Simulation summary

Task: estimate the PBE result for Sm2Ni2Zn [Immm] (remark: 4f moments left out).
Answer: net magnetic moment 0.00 μB per atom

Task: estimate the r²SCAN+U result for CdMnO2 [R-3m].
Answer: volume 12.0 Å³ per atom

Q: What does r²SCAN+rVV10 give for BrFHg$_{4}$O$_{2}$ [C2]?
A: The volume is 19.8 Å³ per atom.

Task: estimate the PBEsol result for SbO2F [Pnma].
Answer: formation energy -1.57 eV per atom